r²SCAN on HSE06 geometries run on rutile SnO2 (P42/mnm), Hg on Sn's site, charge +1, spin 1/2, about C2h symmetry, nucleus: O with 1 Hg at 2.04 Å and 2 Sn at 2.11 Å, 3.01 Å from the atom with the most spin, mean of 2 alike (remark: in a test radical the isotropic part was over 25% off the all-electron value) finished: isotropic ¹⁷O hyperfine coupling a = -11.1 MHz, axial ¹⁷O hyperfine coupling b (A∥ = a + 2b) = -5.65 MHz
RPBE on r²SCAN geometries run on ZrB2 (P6/mmm), Pd on Zr's site (remark: not checked against measurements; may not be converged with the cell's size) finished: solution energy (against bulk Pd and bulk Zr) = 4.80 eV
HSE06 run on m-zirconia, Hg dopant on a Zr site, charge -1, spin 1/2, about C1 symmetry, nucleus: Zr with 7 O at 2.06 to 2.29 Å, 2.11 Å from the atom with the most spin (remark: this charge is never the stable one; the isotropic part is numerically unsure by about 3 MHz; the isotropic part lacks core polarization) finished: principal ⁹¹Zr hyperfine value (smallest in size) = 6.10 MHz, principal ⁹¹Zr hyperfine value (middle in size) = 10.3 MHz, principal ⁹¹Zr hyperfine value (largest in size) = 10.4 MHz
r2SCAN run on amorphous In-Ga-Zn oxide (In:Ga:Zn = 1:1:2), O atom (bonded to 1 In, 1 Ga and 2 Zn; 2.81 Å from the defect) at an O vacancy (charge 0; the missing O was bonded to 1 In and 2 Zn; nearest metals Zn at 1.6 Å, Zn at 1.6 Å, In at 2.1 Å, Zn at 2.8 Å and In at 3.0 Å) (remark: such values missed their lab check; a learned potential made the glass; the sign means little, as η is near 1) finished: quadrupole coupling C_Q of ¹⁷O = -3.45 MHz, field-gradient asymmetry η = 0.91
r²SCAN+rVV10 run on amorphous SiO2 with 4.1 OH per nm², band of the Si-O stretch of OH bonded to Si (mixed with the bend of OH bonded to Si; motion of the slab's own bonds; the lower in wavenumber of 2 such; one mode per cell) at the reacting site before the step O-H* + (O)2MoCl3* → (O)3MoCl2* + HCl (earlier: MoCl5 binds at O-H and loses Cl as HCl, then the grafted group loses Cl as HCl to another O-H), 1.5 nm² cell (remark: such values missed their lab check in r2SCAN+rVV10; one small patch, and a learned potential made the glass; noisy force constants) finished: harmonic wavenumber = 878 cm-1
r²SCAN on r²SCAN+rVV10 geometries run on Si0.5Ge0.5(100)-2×1 with 1 ML of Cl (one on every dimer atom), reacted ZnEt2 (split into C2H5ClZn (with Cl from the slab, on Cl) and C2H5 (on Ge)), adsorption density 0.82 nm⁻² (remark: one random arrangement of the alloy; other products may be lower) finished: shift of the vacuum level by the adsorbate (relative to the adsorbate-free surface) = -0.65 eV
r²SCAN+rVV10 run on β-Si3N4(0001) terminated with 6.0 NH2 and 6.0 NH groups per nm², reaction N-Ta(NtBu)(NEt2)2* + N2H4 → N-Ta(NtBu)(NEt2)(NHNH2)* + HNEt2 (co-reactant's ligand exchange; following N-H* + Ta(NtBu)(NEt2)3 → N-Ta(NtBu)(NEt2)2* + HNEt2; the grafted Ta is bonded to one NH of the surface), lateral cell size 1.50 nm² finished: length of the new Ta-N bond in the product = 1.98 Å
r2SCAN run on Mo3Si (Pm-3n), Ge on Mo's site finished: Bader charge of Ge = -0.12 e, magnetic moment of Ge = 0 μB, relaxation volume = 1.4 Å³, shortest Ge-Mo distance = 2.40 Å, shortest Ge-Si distance = 2.74 Å
r²SCAN+rVV10 run on one Mn adatom on the Ru(0001) surface biaxially compressed by 3% finished: distance to the nearest Ru atom (at its lowest site) = 2.54 Å, height above the clean surface's outermost atom (at its lowest site) = 2.02 Å, Bader charge (at its lowest site) = 0.63 e, magnitude of its Hirshfeld spin moment (at its lowest site) = 4.43 μB, energy in the hcp hollow less that in the fcc hollow = -0.091 eV
r²SCAN+rVV10 run on isolated slab with 6 metal-atom layers built from bulk P21/c ZrO2 in the (001) orientation, 2×1 cell, bare, 2 Y on Zr sites and 1 O vacancy per 54 Å² cell, dopants in the outermost cation layer (remark: not checked against measurements) finished: solution energy (taking up bixbyite Y2O3 and giving off monoclinic ZrO2) = -0.083 eV per Y, change on doping in the vacuum-level step (face near the dopants minus far face) = -1.18 eV
HSE06 run on ferroelectric orthorhombic hafnium oxide, C dopant on an O site, O sublattice position coordinated by 4 Hf atoms, mean separation 2.18 Å, total spin magnetization 0 μB (charge state +6), 1 μB (charge state +5), metastable state of the +6 defect (remark: it has rearranged away from the named sites; one charge is never the lowest (negative U); an unsure charge correction; a lower structure may be missing; such energies were too low in their lab check) finished: vertical emission energy if radiative (electron capture at charge +6) = 2.11 eV, vertical photoionization energy (hole release from charge +6) = 3.98 eV
LAK on r²SCAN geometries run on amorphous In-Ga-Zn oxide (In:Ga:Zn = 2:3:1), H atom (of a hydroxyl; nearest O at 0.978 and 2.08 Å; its O has Ga at 1.88 Å (which has 4 O), In at 2.22 Å (5 O)) at interstitial H (charge +1; as a hydroxyl; nearest metals Ga at 2.3 Å, Zn at 2.5 Å, In at 2.6 Å, Ga at 3.0 Å and In at 3.2 Å) (remark: such values missed their lab check, which had only other elements; a learned potential made the glass) finished: quadrupole coupling C_Q of ²H = 0.259 MHz, field-gradient asymmetry η = 0.11
transition-state theory on PBEsol with r²SCAN+rVV10's prefactor run on Ag adatom on W(100) (remark: the same calculation in r2SCAN+rVV10 missed its lab check on barriers) finished: rate per path of hopping in the easiest direction (25 °C) = 5400 s⁻¹, rate per path of hopping in the easiest direction (100 °C) = 280000 s⁻¹, rate per path of hopping in the easiest direction (250 °C) = 2.5e+07 s⁻¹, rate per path of hopping in the easiest direction (400 °C) = 3e+08 s⁻¹
HISS run on monoclinic gallium oxide, Ga vacancy defect next to a F dopant on an O site, CN(Ga site) = 4 O at 1.84 Å on average, CN(O site) = 3 Ga at 1.91 Å on average, total moment 1 μ_B in the -1 charge state and 0 μ_B in the -2 charge state, using the metastable structure of the -1 charge state (remark: the host also self-traps holes; such values missed their lab check) finished: vertical emission energy if radiative (hole capture at charge -2) = 0.74 eV, vertical photoionization energy (hole release from charge -1) = 3.70 eV
r²SCAN+rVV10 run on TiSi2O6 glass, reaction Si-O + H2O → Si-OH + H-O of one molecule with one Si-O bond, a single typical 1.61 Å bond between the attacked Si (bound to 4 O) and the leaving O (bound to 2 Si, bond angle 155°) (remark: this method missed its lab check on reaction energies; a learned potential made the glass; other bonds change too; the search is unsure in glasses with a metal) finished: free energy of reaction (each gas at 1 bar, 25 °C) = 0.37 eV, free energy of reaction (each gas at 1 bar, 400 °C) = 1.00 eV, free energy of reaction (each gas at 1 bar, 900 °C) = 1.79 eV
r²SCAN ΔSCF on r²SCAN+rVV10 geometries run on clean (0001) surface of hexagonal La2O3, O atom (bonded to C; O-C 1.14 Å) of intact adsorbed Mo(CO)6, adsorption density 0.83 nm⁻² (remark: its lab check passed, but had no case like this; a bond of the surface opens; a little less sure, as it converged slowly) finished: core-level O 1s binding energy (from the vacuum level of the adsorbate-free surface, calibrated to one measured line) = 538.08 eV
r²SCAN + T-matrix and Boltzmann transport run on zincblende boron phosphide (F-43m, cubic), Co interstitial, q = +1, 2 unpaired spins, without phonon-carrier scattering (remark: this method missed its lab check on dopants that give free carriers; leaves out scattering by the defect's spin or reorientation) finished: threshold defect concentration (lowering the lattice thermal conductivity at 300 K by 10%) = 2e+18 cm⁻³, threshold defect concentration (lowering the lattice thermal conductivity at 300 K by 50%) = 4.5e+19 cm⁻³
rev-vdW-DF2 run on the reaction SiH3CH3* → SiH2CH3* + H* on Si-terminated CoSi2(111) precovered with 1.8 PF3 per nm², 1.12 nm² cell (remark: not checked against measurements) finished: reaction energy (each species adsorbed separately) = -0.79 eV
BEEF-vdW on rev-vdW-DF2 geometries run on pristine (0001) face of the α polymorph of Al2O3, ordered monolayer of the phosphonic acid C11H26NO3P (R-PO(OH)2 → RPO3H* + H*, R = 11-aminoundecyl, H* on a surface anion) (remark: this kind of calculation missed its lab check; at one density or more, protons moved, so the layer isn't quite the equation's product; at one density or more, includes a rearrangement of the surface) finished: packing density with the lowest energy per molecule (out of 2.56, 3.41 and 5.11) = 2.56 molecules/nm²
RPBE//r²SCAN+rVV10 run on (2×1) Ge(100) with one bromine atom chemisorbed on each atom of the surface dimers, etch step (*Ge)2GeBr2 + HCl(g) → (*Ge)GeBr2Cl + *GeH (HCl breaking the Ge-Ge back bond; once the site has reacted with 1 Br2), 1.28 nm² slab model (remark: r2SCAN+rVV10 missed its lab check on barriers; includes the strain of a crowded layer; one ligand starts as a bridge to another atom; other bonds change too) finished: activation barrier (from an intermediate) = 2.62 eV, transition-state energy (relative to the separated reactants) = 1.14 eV, reverse barrier = 0.64 eV, overall barrier (largest rise from any state to a later one) = 2.62 eV
HSE06 on r²SCAN geometries run on amorphous Ga-Zn oxide (Ga:Zn = 5:1), Ga atom (bonded to 4 O; 3.57 Å from the defect) at an O vacancy holding one H (charge +1; as H on metal; the missing O was bonded to 3 Ga and 1 Zn; nearest metals Ga at 1.7 Å, Ga at 2.1 Å, Ga at 2.3 Å, Zn at 2.8 Å and Ga at 3.5 Å) (remark: such values missed their lab check; a learned potential made the glass) finished: quadrupole coupling C_Q of ⁷¹Ga = -14.4 MHz
DD-PBE0 on r²SCAN geometries run on extra Y atom in organosilicate glass (SiCOH) with one methyl group to three Si, in the 0 charge state, mean over the most stable site of each cell (remark: not checked against measurements; the glass is a bond-switching model) finished: solution energy (against a free Y atom) = -3.15 eV
HISS run on zinc-blende GaAs (F-43m), O on As's site next to a vacancy of Ga, net spin 2 μB at charge 0 and 1 μB at charge -1 finished: mass-weighted displacement ΔQ between the charge states (0/-1) = 4.79 amu^½ Å, largest displacement of an atom between the charge states (0/-1) = 0.32 Å
LDA run on bilayer of GaSe-type In2SSe (Se-In-In-S from the bottom) on GaSe-type In2SSe (S-In-In-Se from the bottom) in AbbA AbbA stacking, stacking sequence read from the bottom up, capital letters denote anions (remark: not checked against measurements) finished: energy relative to AbbA BccB stacking = 74.01 meV per unit cell, interlayer spacing between the facing atomic planes = 3.677 Å